1. 4H-carborundum, Be(Si), 4H polytype, charge -1, spin 1/2, on the hexagonal site of Si, about Cs symmetry: PBEsol on HSE06 geometries net spin on all the Be atoms 0.05 electrons, net spin on all the C atoms 0.88 electrons, net spin on all the Si atoms 0.08 electrons
2. monoclinic gallium sesquioxide, Be(Ga)–S(O) center, charge 0, spin 1/2, on the Ga site with 4 O at a mean 1.84 Å and the O site with 3 Ga at a mean 1.91 Å, about Cs symmetry: DD-PBE0 on HSE06 geometries (remark: this charge is never the stable one) net spin on all the Be atoms 0.01 electrons, net spin on all the Ga atoms 0.00 electrons, net spin on all the O atoms 0.25 electrons, net spin on all the S atoms 0.74 electrons
3. wurtzite gallium mononitride (P6_3mc), Be(Ga)–Ca(Ga) center, charge -1, spin 1/2, about C1 symmetry: HSE06 hybrid DFT net spin on all the Be atoms -0.01 electrons, net spin on all the Ca atoms 0.05 electrons, net spin on all the Ga atoms -0.01 electrons, net spin on all the N atoms 0.97 electrons